Calculated properties

Q: What does optB88-vdW//rev-vdW-DF2 give for the reaction W((CH3)3CN)2(N(CH3)2)2(g) + 12 O2(g) → W(s) + 12 CO2(g) + 15 H2(g) + 2 N2(g) (remark: this method missed its lab check, putting depositions too far uphill)?
A: The E_elec(products) − E_elec(reactants) is -41.37 eV, the free energy change of the reaction at 200 °C, 1 bar of each gas is -53.22 eV, the free energy change of the reaction at 300 °C, 1 bar of each gas is -55.12 eV and the free energy change of the reaction at 400 °C, 1 bar of each gas is -57.07 eV.

Task: estimate the RPBE//rev-vdW-DF2 result for the reaction Sc(acac)3(g) + 1/2 Si2H6(g) → ScSi(s) + 9/4 CH3C(O)CHCCH2(g) + 15/4 CO(g) + 21/4 H2(g) (acac: acetylacetonate) (remark: this method missed its lab check, putting depositions too far uphill).
Answer: E_elec(products) − E_elec(reactants) 12.93 eV, free energy change of the reaction at 200 °C, 1 bar of each gas 4.74 eV, free energy change of the reaction at 300 °C, 1 bar of each gas 3.31 eV and free energy change of the reaction at 400 °C, 1 bar of each gas 1.87 eV

Q: What does rev-vdW-DF2 give for the reaction HfCpCl3(g) + SiH3N(CH3)2(g) → HfSi(s) + CpH(g) + CH3NCH2(g) + 3 HCl(g) (remark: this method missed its lab check, putting depositions too far uphill)?
A: The E_elec(products) − E_elec(reactants) is 5.23 eV, the free energy change of the reaction at 200 °C, 1 bar of each gas is 3.18 eV, the free energy change of the reaction at 300 °C, 1 bar of each gas is 2.79 eV and the free energy change of the reaction at 400 °C, 1 bar of each gas is 2.41 eV.

Task: estimate the r²SCAN+rVV10//rev-vdW-DF2 result for the reaction Pt(acac)2(g) + 19/2 O2(g) → Pt(s) + 6 CO2(g) + 4 CO(g) + 7 H2O(g) (acac: acetylacetonate) (remark: this method missed its lab check, putting depositions too far uphill).
Answer: E_elec(products) − E_elec(reactants) -34.71 eV, free energy change of the reaction at 200 °C, 1 bar of each gas -39.42 eV, free energy change of the reaction at 300 °C, 1 bar of each gas -40.37 eV and free energy change of the reaction at 400 °C, 1 bar of each gas -41.31 eV

Task: estimate the rev-vdW-DF2 result for the reaction Rh(CH2CHCH2)(CO)2(g) + 7/2 H2(g) → Rh(s) + 2 CO(g) + 3 CH4(g) (remark: this method missed its lab check, putting depositions too far uphill).
Answer: E_elec(products) − E_elec(reactants) -2.17 eV, free energy change of the reaction at 200 °C, 1 bar of each gas -2.19 eV, free energy change of the reaction at 300 °C, 1 bar of each gas -2.28 eV and free energy change of the reaction at 400 °C, 1 bar of each gas -2.36 eV

Task: estimate the RPBE//rev-vdW-DF2 result for the reaction TiCpCl3(g) + 2 SiH3CH3(g) → TiSi2(s) + CpH(g) + 2 CH4(g) + 3 HCl(g) (remark: this method missed its lab check, putting depositions too far uphill).
Answer: E_elec(products) − E_elec(reactants) 2.19 eV, free energy change of the reaction at 200 °C, 1 bar of each gas 0.61 eV, free energy change of the reaction at 300 °C, 1 bar of each gas 0.27 eV and free energy change of the reaction at 400 °C, 1 bar of each gas -0.07 eV

Task: estimate the rev-vdW-DF2 result for the reaction Ni(Me-amd)2(g) + 4 AlH3(N(CH3)3)(g) → NiAl3(s) + AlH2(Me-amd)(g) + CH3NC(CH3)NCH2(g) + 4 N(CH3)3(g) + 11/2 H2(g) (Me-amd: N,N'-dimethylacetamidinate) (remark: this method missed its lab check, putting depositions too far uphill).
Answer: E_elec(products) − E_elec(reactants) -1.78 eV, free energy change of the reaction at 200 °C, 1 bar of each gas -6.06 eV, free energy change of the reaction at 300 °C, 1 bar of each gas -6.86 eV and free energy change of the reaction at 400 °C, 1 bar of each gas -7.67 eV

Task: estimate the r²SCAN+rVV10//rev-vdW-DF2 result for the reaction Ni(CH2CHCH2)2(g) → Ni(s) + 4/3 CH3CHCH2(g) + C2H2(g) (remark: this method missed its lab check, putting depositions too far uphill).
Answer: E_elec(products) − E_elec(reactants) 1.06 eV, free energy change of the reaction at 200 °C, 1 bar of each gas -0.09 eV, free energy change of the reaction at 300 °C, 1 bar of each gas -0.32 eV and free energy change of the reaction at 400 °C, 1 bar of each gas -0.55 eV

Q: What does r²SCAN+rVV10//rev-vdW-DF2 give for the reaction Ni(dmap)2(g) + Si2H6(g) → NiSi2(s) + Hdmap(g) + CH3N(CH3)CH2C(CH3)O(g) + 3 H2(g) (Hdmap: 1-dimethylamino-2-propanol, dmap: 1-dimethylamino-2-propoxide) (remark: this method missed its lab check, putting depositions too far uphill)?
A: The E_elec(products) − E_elec(reactants) is -1.19 eV, the free energy change of the reaction at 200 °C, 1 bar of each gas is -3.45 eV, the free energy change of the reaction at 300 °C, 1 bar of each gas is -3.88 eV and the free energy change of the reaction at 400 °C, 1 bar of each gas is -4.31 eV.

Task: estimate the r²SCAN+rVV10//rev-vdW-DF2 result for the reaction ZrF4(g) + 4 SiH2I2(g) → ZrSi2(s) + 2 SiF2(g) + 4 H2(g) + 8 I(g) (remark: this method missed its lab check, putting depositions too far uphill).
Answer: E_elec(products) − E_elec(reactants) 16.83 eV, free energy change of the reaction at 200 °C, 1 bar of each gas 12.23 eV, free energy change of the reaction at 300 °C, 1 bar of each gas 11.30 eV and free energy change of the reaction at 400 °C, 1 bar of each gas 10.37 eV

Q: What does rev-vdW-DF2 give for the reaction 5 TiF4(g) + 24 SiH2Cl2(g) → Ti5Si3(s) + 5 SiF4(g) + 16 SiHCl3(g) + 16 H2(g) (remark: this method missed its lab check, putting depositions too far uphill)?
A: The E_elec(products) − E_elec(reactants) is -4.60 eV, the free energy change of the reaction at 200 °C, 1 bar of each gas is -7.14 eV, the free energy change of the reaction at 300 °C, 1 bar of each gas is -7.56 eV and the free energy change of the reaction at 400 °C, 1 bar of each gas is -8.04 eV.

Q: What does r²SCAN+rVV10//rev-vdW-DF2 give for the gas-to-solid reaction forming one TiSi(s) from TiCl4(g) and 3 SiH3CH3(g), with 2 SiCl2(g), 3 H2(g) and 3 CH4(g) as by-products (remark: this method missed its lab check, putting depositions too far uphill)?
A: The E_elec(products) − E_elec(reactants) is 2.61 eV, the free energy change of the reaction at 200 °C, 1 bar of each gas is 0.36 eV, the free energy change of the reaction at 300 °C, 1 bar of each gas is -0.10 eV and the free energy change of the reaction at 400 °C, 1 bar of each gas is -0.56 eV.

Task: estimate the r²SCAN+rVV10//rev-vdW-DF2 result for the reaction 1/2 [Cu(Me-amd)]2(g) + 1/2 AlI3(g) → Cu(s) + 1/2 AlI(g) + CH3CHNCH3(g) + HCN(g) + HI(g) (Me-amd: N,N'-dimethylacetamidinate) (remark: this method missed its lab check, putting depositions too far uphill).
Answer: E_elec(products) − E_elec(reactants) 3.32 eV, free energy change of the reaction at 200 °C, 1 bar of each gas 1.14 eV, free energy change of the reaction at 300 °C, 1 bar of each gas 0.75 eV and free energy change of the reaction at 400 °C, 1 bar of each gas 0.36 eV

Q: What does rev-vdW-DF2 give for the reaction Co(tmeda)Cl2(g) + 3 SiH3N(CH3)2(g) → CoSi2(s) + tmeda(g) + 3 HN(CH3)2(g) + SiCl2(g) + 3 H2(g) (tmeda: tetramethylethylenediamine) (remark: this method missed its lab check, putting depositions too far uphill)?
A: The E_elec(products) − E_elec(reactants) is -0.59 eV, the free energy change of the reaction at 200 °C, 1 bar of each gas is -2.93 eV, the free energy change of the reaction at 300 °C, 1 bar of each gas is -3.40 eV and the free energy change of the reaction at 400 °C, 1 bar of each gas is -3.87 eV.

Q: What does r²SCAN+rVV10//rev-vdW-DF2 give for the reaction Ir(C2H4)2(acac)(g) + 14 HCOOH(g) → Ir(s) + 23 CO(g) + 29/2 H2(g) + 7 H2O(g) (acac: acetylacetonate) (remark: this method missed its lab check, putting depositions too far uphill)?
A: The E_elec(products) − E_elec(reactants) is 27.45 eV, the free energy change of the reaction at 200 °C, 1 bar of each gas is 3.41 eV, the free energy change of the reaction at 300 °C, 1 bar of each gas is -0.71 eV and the free energy change of the reaction at 400 °C, 1 bar of each gas is -4.85 eV.

Q: What does optB88-vdW//rev-vdW-DF2 give for the reaction Co(tmeda)Cl2(g) + H2O(g) → Co(s) + tmeda(g) + 1/2 O2(g) + 2 HCl(g) (tmeda: tetramethylethylenediamine) (remark: this method missed its lab check, putting depositions too far uphill)?
A: The E_elec(products) − E_elec(reactants) is 3.27 eV, the free energy change of the reaction at 200 °C, 1 bar of each gas is 2.05 eV, the free energy change of the reaction at 300 °C, 1 bar of each gas is 1.86 eV and the free energy change of the reaction at 400 °C, 1 bar of each gas is 1.66 eV.